Simulation summary

At the RPBE//r2SCAN+rVV10 level, the reaction Ru(EtCp)(NC4H4) → Ru(NC4H4)* + EtCp* (Ru(EtCp)(NC4H4) = (ethylcyclopentadienyl)(pyrrolyl)ruthenium) on bare cubic TaN(100), distorted (1.54 nm² cell) (remark: r2SCAN+rVV10 missed its lab check on barriers; a higher saddle may lie on the way; a structure isn't fully relaxed; crowded by its periodic images; its electronic state is in doubt; the adsorbed molecule has a nearly broken bond; the ideal slab's distortion is peculiar to this cell) shows a transition-state energy relative to the adsorbed state of 1.62 eV.
At the rev-vdW-DF2//r2SCAN+rVV10 level, the reaction Ru(EtCp)2 → C14H17Ru* + H* (by C-H scission; Ru(EtCp)2 = bis(ethylcyclopentadienyl)ruthenium) on bare NiSi(010), in the setting Pnma, whose b is the shortest axis (1.13 nm² cell) (remark: r2SCAN+rVV10 missed its lab check on barriers; a higher saddle may lie on the way; crowded by its periodic images; the adsorbed molecule has a nearly broken bond; the slab has a lower form) shows a transition-state energy relative to the adsorbed state of 0.92 eV.
At the optB88-vdW//r2SCAN+rVV10 level, the reaction Mo(CO)6 → MoC6O6* (in which its C bonds to the surface's O) on clean a-HfO2 surface (1.19 nm² supercell) (remark: r2SCAN+rVV10 missed its lab check on barriers; one patch of a glass that a learned potential made) shows a transition-state energy relative to the adsorbed state of 0.49 eV and a transition-state energy relative to the separated reactants of -0.59 eV.
At the optB88-vdW//r2SCAN+rVV10 level, the reaction Ru(EtCp)2 → Ru(EtCp)* + EtCp* (Ru(EtCp)2 = bis(ethylcyclopentadienyl)ruthenium) on clean Cu(100) (1.01 nm² supercell) (remark: r2SCAN+rVV10 missed its lab check on barriers; crowded by its periodic images) shows a transition-state energy relative to the adsorbed state of 1.94 eV.
At the rev-vdW-DF2//r2SCAN+rVV10 level, the reaction Ru(tmm)(CO)3 → C7H5O3Ru* + H* (by C-H scission; Ru(tmm)(CO)3 = tricarbonyl(trimethylenemethane)ruthenium) on pristine NiAl(110) (0.92 nm² supercell) (remark: r2SCAN+rVV10 missed its lab check on barriers; a higher saddle may lie on the way; the adsorbed molecule has a nearly broken bond) shows a transition-state energy relative to the adsorbed state of 0.80 eV.
According to rev-vdW-DF2//r2SCAN+rVV10, the reaction Si2H6 → SiH2(SiH3)* + H* (with one of the surface's OH pulled off it and onto the Si, so that the unit has no bond to the surface) on a-Al2O3 (7.2 OH/nm²) (1.11 nm² supercell) (remark: r2SCAN+rVV10 missed its lab check on barriers; a lower path may exist; includes a surface proton's move; one patch of a glass that a learned potential made; the saddle may be that of another motion; the slab has a lower form) has a transition-state energy relative to the adsorbed state of 1.43 eV.
At the ωB97M-V//r2SCAN+rVV10 level, the reaction O-H* + Ru(tmm)(CO)3 → O-Ru(CO)3(tmm·H)* (Ru(tmm)(CO)3 = tricarbonyl(trimethylenemethane)ruthenium) on hydroxylated rutile SnO2(110), with 4.7 terminal OH and 4.7 bridging OH per nm² (1.29 nm² supercell) (remark: r2SCAN+rVV10 missed its lab check on barriers; a lower path may exist; other bonds change too; sensitive to the slab's thickness) shows a transition-state energy relative to the adsorbed state of 1.17 eV and a transition-state energy relative to the separated reactants of 0.60 eV.
At the r2SCAN+rVV10 level, the reaction Mo(NtBu)2(NMe2)2 → MoC12H30N4(H)* (in which the surface's Si-H bond parts, with what it took from the surface in brackets; Mo(NtBu)2(NMe2)2 = bis(tert-butylimido)bis(dimethylamido)molybdenum) on H-passivated Si(100)-2×1 with each dimer atom bonded to one H (2.36 nm² supercell) (remark: this method missed its lab check on barriers; from a constrained structure, not a true saddle) shows a transition-state energy relative to the adsorbed state of 0.39 eV and a transition-state energy relative to the separated reactants of -0.29 eV.